Simulation summary

amorphous HfO2 with 6.7 OH per nm², reaction O-H* + Mo(NtBu)2(NMe2)2 → O-Mo(NtBu)(NHtBu)(NMe2)2* (Mo(NtBu)2(NMe2)2 = bis(tert-butylimido)bis(dimethylamido)molybdenum), 2.39 nm² cell by rev-vdW-DF2//r2SCAN+rVV10 (remark: r2SCAN+rVV10 missed its lab check on barriers; one patch of a glass that a learned potential made) => Ea from the adsorbed state 0.26 eV, saddle-point energy relative to the isolated reactants -0.96 eV
clean (100)-oriented TiN surface, MoCl5 adsorbed on a full inhibitor layer of 1-octanethiol (bound by OctSH → C8H17S* + ½ H2; 5.6 per nm²), less one molecule per cell,, A = 1.78 nm² per cell by rev-vdW-DF2//r2SCAN+rVV10 (remark: not checked against measurements; the adsorbed precursor is ionized, so this holds only at about one per cell; the reference layer relaxed to a lower form) => adsorption energy of the intact molecule, negative when bound -0.92 eV
pristine Cu(111), bis(diethylamino)silane adsorbed on a full inhibitor layer of aniline (bound by aniline → C6H6N* + ½ H2; 5.4 per nm²), less one molecule per cell,, A = 1.48 nm² per cell by rev-vdW-DF2//r2SCAN+rVV10 (remark: not checked against measurements) => adsorption energy of the intact molecule, negative when bound -0.54 eV
pristine W(110), reaction [C5H8N]* + Hf(NMe2)4 → NMe2* + [C5H8N]Hf(NMe2)3* (Hf(NMe2)4 = tetrakis(dimethylamido)hafnium) at a full inhibitor layer of pentanenitrile (bound by BuCN → C5H8N* + ½ H2; 2.7 per nm²), 1.48 nm² supercell, gas pressure 10 Pa by transition-state theory on r2SCAN+rVV10 (remark: not checked against measurements; the top may be a constrained point on the way into the layer; with estimated vibrations) => log10 of the frequency factor for reaction of the adsorbed molecule in s⁻¹ at 250 °C 8.5, log10 of the forward rate constant from the adsorbed state (s⁻¹) at 250 °C -3.1
bare cubic-phase TaN(100) with a distortion, reaction Ru(EtCp)(NC4H4) → Ru(NC4H4)* + EtCp* (Ru(EtCp)(NC4H4) = (ethylcyclopentadienyl)(pyrrolyl)ruthenium), A = 1.54 nm² per cell by rev-vdW-DF2//r2SCAN+rVV10 (remark: not checked against measurements; a structure isn't fully relaxed; its electronic state is in doubt; the ideal slab's distortion is peculiar to this cell) => ΔEr for forming the adsorbed products from the non-interacting reactants, with the surface annealed -2.20 eV
amorphous Ta2O5 surface with 4.7 OH groups per nm² after bis(tert-butylimido)bis(dimethylamido)molybdenum reacts with O-H* to form O-Mo(NtBu)2(NMe2)* and release dimethylamine, reaction Mo(NtBu)2(NMe2)* + H2 → MoH(NtBu)2* + HNMe2, 1.27 nm² supercell, gas pressure 10 Pa by transition-state theory on r2SCAN+rVV10 (remark: not checked against measurements; one patch of a glass that a learned potential made; the reference surface relaxed to a lower form; the slab has a lower form) => log10(k_des/s⁻¹) of the gaseous product at 250 °C 6.2, log10 of the reaction probability per surface collision at 250 °C -13.4
copper native-oxide model Cu2O(100) (5.6 bridging OH nm⁻²) with the O-MoOCl3* formed by O-H* + MoOCl4 → O-MoOCl3* + HCl, H2 adsorbed, A = 1.43 nm² per cell by r2SCAN+rVV10 (remark: the precursor's own reaction is doubtful) => shortest H–H distance between the molecule and the surface 2.21 angstrom, net Bader charge of the adsorbed molecule 0.00 e
non-crystalline Al2O3 with 7.2 surface OH groups per square nanometer, reaction O-H* + InCp → O-In* + CpH (InCp = (cyclopentadienyl)indium) at a full inhibitor layer of (dimethylamino)trimethylsilane (bound by SiMe3(NMe2) + H* → SiC3H9* + C2H7N; 2.7 per nm²), less one molecule per cell,, A = 1.11 nm² per cell by rev-vdW-DF2//r2SCAN+rVV10 (remark: not checked against measurements; one patch of a glass that a learned potential made; the slab has a lower form) => saddle-point energy relative to the isolated reactants -0.01 eV, Ea from the adsorbed state 0.75 eV, ETS(inhibited) − ETS(uninhibited), each at its best site 0.03 eV, E(adsorbed products) − E(separated reactants) -1.09 eV, net reaction energy with reactants and products at infinite separation -0.56 eV
amorphous MoO3 with 4.1 OH per nm² (a model of molybdenum's native oxide), reaction O-H* + RuCp2 → O-Ru(C5H5)* + CpH (RuCp2 = bis(cyclopentadienyl)ruthenium), 1.46 nm² cell by optB88-vdW//r2SCAN+rVV10 (remark: not checked against measurements; one patch of a glass that a learned potential made) => net reaction energy with reactants and products at infinite separation 0.56 eV
pristine Ru(0001), reaction [C2H5S]* + Ru(tmm)(CO)3 → [C2H5S]Ru(tmm)(CO)2* + CO (Ru(tmm)(CO)3 = tricarbonyl(trimethylenemethane)ruthenium) at a full inhibitor layer of diethyl sulfide (bound by Et2S → C2H5S* + C2H5*; 2.5 per nm²), A = 1.57 nm² per cell by r2SCAN+rVV10 (remark: not checked against measurements) => E(adsorbed products) − E(separated reactants) -0.48 eV
pristine Mo(110), reaction Mo(CO)6 → Mo(CO)5* + CO* at a full inhibitor layer of N,N-dimethylaniline (bound by PhNMe2 → C8H10N* + ½ H2; 2.0 per nm²), 1.54 nm² supercell, gas pressure 10 Pa by transition-state theory on rev-vdW-DF2//r2SCAN+rVV10 (remark: not checked against measurements; from a constrained structure, not a true saddle; other bonds change too; with estimated vibrations) => log10 of the back-reaction rate constant in s⁻¹ at 250 °C -6.3
amorphous WO3 with an OH density of 4.1 nm⁻², as a model of native W oxide, reaction C2H5O* + H2 → EtOH + H* at a full inhibitor layer of ethanol (bound by EtOH + OH* → C2H5O* + H2O; 3.4 per nm²), A = 1.46 nm² per cell by r2SCAN+rVV10 (remark: one patch of a glass that a learned potential made) => length of the new H-W bond in the product 1.70 angstrom
non-crystalline SiO2 with 4.1 surface OH groups per square nanometer, reaction AlHMe2 → AlC2H6* + H* (AlHMe2 = hydridodimethylaluminium) at a full inhibitor layer of (dimethylamino)trimethylsilane (bound by SiMe3(NMe2) + H* → SiC3H9* + C2H7N; 2.8 per nm²), less one molecule per cell,, A = 1.45 nm² per cell by r2SCAN+rVV10 (remark: one patch of a glass that a learned potential made; the slab has a lower form) => reacting H-Si distance at the transition state 1.48 angstrom, reacting O-Si distance at the transition state 2.46 angstrom, reacting Al-O distance at the transition state 3.54 angstrom, reacting Al-H distance at the transition state 3.39 angstrom
Si(110) bearing one H per top Si atom, paired against amorphous SiO2 with an OH coverage of 4.1 nm⁻², initial uptake of Si3H8 with no inhibitor, 10 Pa precursor partial pressure by transition-state theory on HSE06-D3(BJ)//r2SCAN+rVV10 (no better than guessing on published processes) (remark: r2SCAN+rVV10 missed its lab check on sticking probabilities; first steps on ideal surfaces, not a film's selectivity; one patch of a glass that a learned potential made; the slab has a lower form; this approach missed its lab check on selectivity) => log10 rate ratio of uptake, H-terminated Si(110) versus SiO2, at 400 °C -7.2, log10 rate ratio of uptake, H-terminated Si(110) versus SiO2, at 500 °C -6.2, log10 rate ratio of uptake, H-terminated Si(110) versus SiO2, at 600 °C -5.4
hydroxylated monoclinic ZrO2(-111), with 4.5 bridging OH per nm², carrying the product of O-H* + Mo(MeCp)(CO)2(NO) → O-Mo(CO)2(NO)* + MeCpH, reaction Mo(CO)2(NO)* + H2 → MoH(CO)2(NO)* + H* (with that H on an atom that held the fragment), 1.33 nm² supercell, gas pressure 10 Pa by transition-state theory on optB88-vdW//r2SCAN+rVV10 (remark: not checked against measurements; the reference surface relaxed to a lower form) => Arrhenius activation energy for reaction from the adsorbed state (250 °C) 0.58 eV, log10 of the forward rate constant from the adsorbed state (s⁻¹) at 250 °C 3.8, log10 of the back-reaction rate constant in s⁻¹ at 250 °C 1.9, base-10 logarithm of the per-site forward rate in s⁻¹ at 250 °C, assuming no reverse reaction -3.1
pristine Rh(111), reaction Ru(EtCp)2 → Ru(EtCp)* + EtCp* (Ru(EtCp)2 = bis(ethylcyclopentadienyl)ruthenium) at a full inhibitor layer of (dimethylamino)trimethylsilane (bound by SiMe3(NMe2) → SiC5H14N* + ½ H2; 2.0 per nm²), less one molecule per cell,, A = 0.99 nm² per cell by rev-vdW-DF2//r2SCAN+rVV10 (remark: not checked against measurements; its electronic state is in doubt; r2SCAN+rVV10's magnetism here may be an artefact) => E(adsorbed products) − E(separated reactants) -1.47 eV
a-Si3N4 with 4.3 NH2/nm² and 4.3 NH/nm², HfCl4 adsorbed on a full inhibitor layer of phenol (bound by phenol → C6H5O* + H*; 1.7 per nm²), 1.16 nm² supercell, gas pressure 10 Pa by transition-state theory on rev-vdW-DF2//r2SCAN+rVV10 (remark: not checked against measurements; one patch of a glass that a learned potential made; the slab has a lower form; with estimated vibrations) => log10(θ) at adsorption-desorption equilibrium for the intact molecule, 250 °C, reactions ignored 0.0
bare Ir(111), reaction HfCp(NMe2)3 → Hf(NMe2)3* + C5H5* (HfCp(NMe2)3 = (cyclopentadienyl)tris(dimethylamido)hafnium), 1.02 nm² cell by rev-vdW-DF2//r2SCAN+rVV10 (remark: r2SCAN+rVV10 missed its lab check on barriers; crowded by its periodic images; the adsorbed molecule has a nearly broken bond) => Ea from the adsorbed state 1.79 eV
bare C54-TiSi2(001), H2 adsorbed on a full inhibitor layer of acetylacetone (enol) (bound by Hacac → C5H7O2* + H*; 2.6 per nm²), 1.57 nm² cell by r2SCAN+rVV10 (remark: this method missed its lab check on layers' densities and losses; the slab has a lower form) => adsorption energy of the intact molecule, negative when bound -0.06 eV
Si0.5Ge0.5(100), with OH on each dimer's Si and H on its Ge, on alternate sides of the row, inhibitor layer of aniline (bound by aniline → C6H6N* + H*, opening a bond of the surface), 1.22 nm² cell by r2SCAN+rVV10 (remark: this method missed its lab check on layers' densities and losses; this layer may not form) => areal density at saturation (limit: no sites left, or further molecules bound more than 0.6 eV less strongly than the first) 3.3 molecules per nm²
bare Co(0001), Mo(CO)6 adsorbed, 0.84 nm² cell by r2SCAN+rVV10 (remark: a lower, reacted state exists) => Δμz of the cell on adsorption, with z along the outward normal and positive meaning positive end outward -0.05 e Å, adsorption-induced work function change 0.11 eV, zero-point energy (ZPE) contribution to the adsorption energy -0.08 eV
native cobalt oxide, modelled as wurtzite CoO(0001) with 5.7 bridging OH/nm², reaction Ru(tmm)(CO)3 → C7H5O3Ru* + H* (by C-H scission, and then H2O leaves to the gas; Ru(tmm)(CO)3 = tricarbonyl(trimethylenemethane)ruthenium) at a full inhibitor layer of aniline (bound by aniline + OH* → C6H6N* + H2O; 3.6 per nm²), A = 1.40 nm² per cell by rev-vdW-DF2//r2SCAN+rVV10 (remark: not checked against measurements; from a constrained structure, not a true saddle; this method nearly closes the oxide's gap) => saddle-point energy relative to the isolated reactants 1.28 eV, Ea from the adsorbed state 1.84 eV, ETS(inhibited) − ETS(uninhibited), each at its best site 0.94 eV